tetragonal InPt₅P (#123) by PET-OMat-S (machine-learned potential) → lowest optical-branch frequency at the BZ center (negative for an imaginary mode) 52.07 cm⁻¹
trigonal PbCoRuO₆ (#149), external pressure of 6 GPa by r2SCAN meta-GGA → volume change -9.617 %